[transition-state theory on ωB97M-V//r2SCAN+rVV10] OH-terminated amorphous Al2O3 (7.2 OH nm⁻²), reaction O-H* + MoO2Cl2 → O-MoO2Cl* + HCl at a full inhibitor layer of methanesulfonic acid (bound by MeSO3H + OH* → CH3SO3* + H2O; 3.6 per nm²), less one molecule per cell,, at a gas pressure of 10 Pa, in a 1.11 nm² simulation cell (remark: not checked against measurements; one patch of a glass that a learned potential made; the slab has a lower form; with estimated vibrations): log10 of the site-normalised net rate (s⁻¹) at 250 °C, parallel reactions not considered = -1.4, log10 of the site-normalised net rate (s⁻¹) at 400 °C, parallel reactions not considered = -1.2, log10 of the site-normalised net rate (s⁻¹) at 550 °C, parallel reactions not considered = -1.0
[transition-state theory on r2SCAN+rVV10] OH-terminated amorphous SiO2 (4.1 OH nm⁻²), reaction Ru(tmm)(CO)3 → Ru(tmm)(CO)2* + CO (Ru(tmm)(CO)3 = tricarbonyl(trimethylenemethane)ruthenium) at a full inhibitor layer of (3-aminopropyl)triethoxysilane (bound by APTES + H* → SiC7H18NO2* + C2H6O; 1.4 per nm²), less one molecule per cell,, at a gas pressure of 10 Pa, in a 1.45 nm² simulation cell (remark: not checked against measurements; one patch of a glass that a learned potential made; the slab has a lower form; with estimated vibrations): log10 of the site-normalised net rate (s⁻¹) at 150 °C, parallel reactions not considered = -14.3, log10 of the site-normalised net rate (s⁻¹) at 250 °C, parallel reactions not considered = -11.9, log10 of the site-normalised net rate (s⁻¹) at 350 °C, parallel reactions not considered = -10.2
[transition-state theory on r2SCAN+rVV10] non-crystalline Si3N4 with 4.3 surface NH2 and 4.3 surface NH per square nanometer, reaction Ru(tmm)(CO)3 → Ru(tmm)(CO)2* + CO (Ru(tmm)(CO)3 = tricarbonyl(trimethylenemethane)ruthenium) at a full inhibitor layer of 1,2,4-triazole (bound by triazole + NH2* → C2H2N3* + NH3; 3.4 per nm²), less one molecule per cell,, at a gas pressure of 10 Pa, in a 1.16 nm² simulation cell (remark: not checked against measurements; its edge-sharing tetrahedra may be unusually reactive; one patch of a glass that a learned potential made; the slab has a lower form; with estimated vibrations): log10 of the site-normalised net rate (s⁻¹) at 150 °C, parallel reactions not considered = -15.6, log10 of the site-normalised net rate (s⁻¹) at 250 °C, parallel reactions not considered = -12.7, log10 of the site-normalised net rate (s⁻¹) at 350 °C, parallel reactions not considered = -10.7
[transition-state theory on r2SCAN+rVV10] clean W(110), reaction HfCl4 → HfCl3* + Cl* at a full inhibitor layer of trimethylamine (bound by NMe3 → C3H8N* + ½ H2; 3.4 per nm²), less one molecule per cell,, at a gas pressure of 10 Pa, in a 1.48 nm² simulation cell (remark: not checked against measurements; the inhibitors move aside, over an unknown barrier; the product can fall back, so it assumes a further step that takes 1 s; with estimated vibrations): log10 of the site-normalised net rate (s⁻¹) at 150 °C, parallel reactions not considered = 4.2, log10 of the site-normalised net rate (s⁻¹) at 250 °C, parallel reactions not considered = 2.9, log10 of the site-normalised net rate (s⁻¹) at 350 °C, parallel reactions not considered = 0.3
[transition-state theory on r2SCAN+rVV10] hydroxylated m-ZrO2(-111), bridging OH coverage 4.5 nm⁻², reaction O-H* + Ru(tmm)(CO)3 → O-Ru(CO)3(tmm·H)* (Ru(tmm)(CO)3 = tricarbonyl(trimethylenemethane)ruthenium) at a full inhibitor layer of (dimethylamino)trimethylsilane (bound by SiMe3(NMe2) + H* → SiC3H9* + C2H7N; 3.0 per nm²), less one molecule per cell,, at a gas pressure of 10 Pa, in a 1.33 nm² simulation cell (remark: not checked against measurements; the product can fall back, so it assumes a further step that takes 1 s; with estimated vibrations): log10 of the site-normalised net rate (s⁻¹) at 150 °C, parallel reactions not considered = -13.4, log10 of the site-normalised net rate (s⁻¹) at 250 °C, parallel reactions not considered = -13.4, log10 of the site-normalised net rate (s⁻¹) at 350 °C, parallel reactions not considered = -13.4
[transition-state theory on optB88-vdW//r2SCAN+rVV10] bare TiN(100) surface, reaction [Cl]* + Ru(EtCp)2 → EtCp* + [Cl]Ru(EtCp) (Ru(EtCp)2 = bis(ethylcyclopentadienyl)ruthenium) at a full inhibitor layer of chlorotrimethylsilane (bound by SiMe3Cl → SiC3H9* + Cl*; 2.2 per nm²), less one molecule per cell,, at a gas pressure of 10 Pa, in a 1.78 nm² simulation cell (remark: not checked against measurements; no saddle was found; the products lie above the transition state; with estimated vibrations): log10 of the site-normalised net rate (s⁻¹) at 150 °C, parallel reactions not considered = -23.8, log10 of the site-normalised net rate (s⁻¹) at 250 °C, parallel reactions not considered = -16.0, log10 of the site-normalised net rate (s⁻¹) at 350 °C, parallel reactions not considered = -12.1
[transition-state theory on r2SCAN+rVV10] bare Cu(111), reaction C5H4N* + H2 → pyridine + H* at a full inhibitor layer of pyridine (bound by pyridine → C5H4N* + ½ H2; 4.7 per nm²), 1.48 nm² cell, gas at 10 Pa (remark: this method missed its lab check on layers' densities and losses): log10 of the site-normalised net rate (s⁻¹) at 150 °C, parallel reactions not considered = -4.8, log10 of the site-normalised net rate (s⁻¹) at 250 °C, parallel reactions not considered = -3.4, log10 of the site-normalised net rate (s⁻¹) at 350 °C, parallel reactions not considered = -2.3, log10 of the site-normalised net rate (s⁻¹) at 450 °C, parallel reactions not considered = -1.6
[transition-state theory on rev-vdW-DF2//r2SCAN+rVV10] OH-terminated amorphous Ta2O5 (4.7 OH nm⁻²), reaction [C4H9O3P]H* + Hf(NMe2)4 → [C4H9O3P]Hf(NMe2)3* + HNMe2 (Hf(NMe2)4 = tetrakis(dimethylamido)hafnium) at a full inhibitor layer of butylphosphonic acid (bound by BuPO3H2 + OH* → PC4H10O3* + H2O; 4.7 per nm²), at a gas pressure of 10 Pa, in a 1.27 nm² simulation cell (remark: not checked against measurements; an unconfirmed saddle; one patch of a glass that a learned potential made; the separated products may be too high; the slab has a lower form; with estimated vibrations): log10 of the site-normalised net rate (s⁻¹) at 150 °C, parallel reactions not considered = -13.6, log10 of the site-normalised net rate (s⁻¹) at 250 °C, parallel reactions not considered = -11.8, log10 of the site-normalised net rate (s⁻¹) at 350 °C, parallel reactions not considered = -10.5
[transition-state theory on optB88-vdW//r2SCAN+rVV10] clean Ru(0001), reaction [C2H3O2]* + Ru(EtCp)2 → EtCp* + [C2H3O2]Ru(EtCp)* (Ru(EtCp)2 = bis(ethylcyclopentadienyl)ruthenium) at a full inhibitor layer of acetic acid (bound by AcOH → C2H3O2* + ½ H2; 7.6 per nm²), less one molecule per cell,, at a gas pressure of 10 Pa, in a 1.57 nm² simulation cell (remark: not checked against measurements; from a constrained structure, not a true saddle; the final products' energy is unknown; with estimated vibrations): log10 of the site-normalised net rate (s⁻¹) at 150 °C, parallel reactions not considered = -46.4, log10 of the site-normalised net rate (s⁻¹) at 250 °C, parallel reactions not considered = -37.8, log10 of the site-normalised net rate (s⁻¹) at 350 °C, parallel reactions not considered = -32.0
[transition-state theory on HSE06-D3(BJ)//r2SCAN+rVV10] OH-terminated amorphous TiO2 (4.1 OH nm⁻²), reaction O-H* + HfCl4 → O-HfCl3* + HCl at a full inhibitor layer of pyridine (bound by pyridine + H* → C5H6N*; 1.4 per nm²), less one molecule per cell,, at a gas pressure of 10 Pa, in a 1.46 nm² simulation cell (remark: not checked against measurements; one patch of a glass that a learned potential made; with estimated vibrations): log10 of the site-normalised net rate (s⁻¹) at 150 °C, parallel reactions not considered = -4.1, log10 of the site-normalised net rate (s⁻¹) at 250 °C, parallel reactions not considered = -0.8, log10 of the site-normalised net rate (s⁻¹) at 350 °C, parallel reactions not considered = 1.4
[transition-state theory on r2SCAN+rVV10] clean Pt(111), reaction HfCl4 → HfCl3* + Cl*, at a gas pressure of 10 Pa, in a 1.07 nm² simulation cell (remark: this method missed its lab check on sticking probabilities; its electronic state is in doubt; the product can fall back, so it assumes a further step that takes 1 s): log10 of the site-normalised net rate (s⁻¹) at 150 °C, parallel reactions not considered = 0.8, log10 of the site-normalised net rate (s⁻¹) at 250 °C, parallel reactions not considered = 0.8, log10 of the site-normalised net rate (s⁻¹) at 350 °C, parallel reactions not considered = 0.8, log10 of the site-normalised net rate (s⁻¹) at 450 °C, parallel reactions not considered = 0.6
[transition-state theory on r2SCAN+rVV10] OH-terminated amorphous HfO2 (6.7 OH nm⁻²), reaction O-[C4H12NSi]* + Hf(MeCp)2Me(OMe) → O-Hf(MeCp)2(OMe)* + [C4H12NSi]Me (Hf(MeCp)2Me(OMe) = methoxo(methyl)bis(methylcyclopentadienyl)hafnium) at a full inhibitor layer of bis(dimethylamino)dimethylsilane (bound by SiMe2(NMe2)2 + H* → SiC4H12N* + C2H7N; 1.7 per nm²), less one molecule per cell,, at a gas pressure of 10 Pa, in a 1.19 nm² simulation cell (remark: not checked against measurements; an unconfirmed saddle; one patch of a glass that a learned potential made; other bonds change too; with estimated vibrations): log10 of the site-normalised net rate (s⁻¹) at 150 °C, parallel reactions not considered = -25.5, log10 of the site-normalised net rate (s⁻¹) at 250 °C, parallel reactions not considered = -21.0, log10 of the site-normalised net rate (s⁻¹) at 350 °C, parallel reactions not considered = -18.5
[transition-state theory on r2SCAN+rVV10] clean Mo(110), reaction SiH2(NEt2)2 → SiH(NEt2)2* + H* (SiH2(NEt2)2 = bis(diethylamino)silane) at a full inhibitor layer of aniline (bound by aniline → C6H6N* + ½ H2; 2.6 per nm²), at a gas pressure of 10 Pa, in a 1.54 nm² simulation cell (remark: not checked against measurements; a product has no bond to the surface, and might desorb; assumes that the H is carried off; with estimated vibrations): log10 of the site-normalised net rate (s⁻¹) at 150 °C, parallel reactions not considered = -15.2, log10 of the site-normalised net rate (s⁻¹) at 250 °C, parallel reactions not considered = -12.9, log10 of the site-normalised net rate (s⁻¹) at 350 °C, parallel reactions not considered = -11.3
[transition-state theory on rev-vdW-DF2//r2SCAN+rVV10] a-MoO3 with 4.1 OH/nm² (Mo native oxide model), reaction MoCl5 → MoCl4* + Cl* at a full inhibitor layer of ethanol (bound by EtOH + OH* → C2H5O* + H2O; 3.4 per nm²), less one molecule per cell,, at a gas pressure of 10 Pa, in a 1.46 nm² simulation cell (remark: not checked against measurements; from a constrained structure, not a true saddle; one patch of a glass that a learned potential made; the product can fall back, so it assumes a further step that takes 1 s; the top may be a constrained point on the way into the layer; with estimated vibrations): log10 of the site-normalised net rate (s⁻¹) at 250 °C, parallel reactions not considered = -2.0, log10 of the site-normalised net rate (s⁻¹) at 400 °C, parallel reactions not considered = -4.8, log10 of the site-normalised net rate (s⁻¹) at 550 °C, parallel reactions not considered = -6.6
[transition-state theory on optB88-vdW//r2SCAN+rVV10] bare C54-TiSi2(001) slab, reaction MoO2Cl2 → MoO2Cl* + Cl* at a full inhibitor layer of acetic acid (bound by AcOH → C2H3O2* + H*; 3.2 per nm²), less one molecule per cell,, at a gas pressure of 10 Pa, in a 1.57 nm² simulation cell (remark: not checked against measurements; its electronic state is in doubt; the product can fall back, so it assumes a further step that takes 1 s; the slab has a lower form; with estimated vibrations): log10 of the site-normalised net rate (s⁻¹) at 250 °C, parallel reactions not considered = 3.2, log10 of the site-normalised net rate (s⁻¹) at 400 °C, parallel reactions not considered = 2.5, log10 of the site-normalised net rate (s⁻¹) at 550 °C, parallel reactions not considered = 2.1
[transition-state theory on r2SCAN+rVV10] Cu2O(100) with 5.6 bridging OH per nm² (a model of copper's native oxide), reaction Hf(NEtMe)4 → Hf(NEtMe)3* + NEtMe* (with further changes of bonds; Hf(NEtMe)4 = tetrakis(ethylmethylamido)hafnium), 1.43 nm² cell, gas at 10 Pa (remark: this method missed its lab check on sticking probabilities; a higher saddle may lie on the way; an unconfirmed saddle; from a constrained structure, not a true saddle; other bonds change too; the product can fall back, so it assumes a further step that takes 1 s; with estimated vibrations): log10 of the site-normalised net rate (s⁻¹) at 150 °C, parallel reactions not considered = 4.1, log10 of the site-normalised net rate (s⁻¹) at 250 °C, parallel reactions not considered = 3.7, log10 of the site-normalised net rate (s⁻¹) at 350 °C, parallel reactions not considered = 1.7, log10 of the site-normalised net rate (s⁻¹) at 450 °C, parallel reactions not considered = -0.9